Simulation summary

a free-standing (110) film of 10 cation layers cut from zinc blende (F-43m) GaN (indexed on a 4.5 × 4.5 × 4.5 Å cell, 2×2 cell, with 6 H2O taken up on each face per 57 Å² cell) was studied in one-shot HSE06 on r²SCAN+rVV10 orbitals and geometries (remark: not checked against measurements), where its energy relative to the bulk wurtzite (P63mc) phase and free H2O at 0 K equals -141.4 meV per cation and its energy of the crystal that it was cut from relative to the bulk wurtzite (P63mc) phase equals 17.9 meV per cation.